First-principles data

low-density amorphous structure of InGaZnO₄ at 5.24 grams per cubic centimetre, In atom (with a share of the trapped electrons; neighbours O at 2.13, 2.14, 2.21 and 2.24 Å; nearest metal In at 2.81 Å; 1.72 Å from the defect) at an O vacancy (charge 0; the missing O was bonded to 2 In and 1 Ga; nearest metals In at 1.7 Å, In at 1.8 Å, Ga at 2.2 Å, Ga at 2.9 Å and In at 3.4 Å) by HSE06 on r2SCAN geometries (remark: such values missed their lab check, which had only other elements; a learned potential made the glass) -> ¹¹⁵In NQCC (C_Q) -188 MHz, ηQ 0.69